(111)-oriented silicon in which every top surface atom carries one H atom, etch step (*Si)SiHCl2 + HF(g) + H2O(g) → *SiH + H2O(g) + SiHCl2F(g) (HF breaking the last Si-Si back bond, with H2O as the proton's relay), cell area 1.15 nm² / r2SCAN+rVV10 (remark: its k-points omit Γ, so the gap may be too wide) / E_LUMO of the reacted slab (E_vac = 0, any gas product removed) -3.62 eV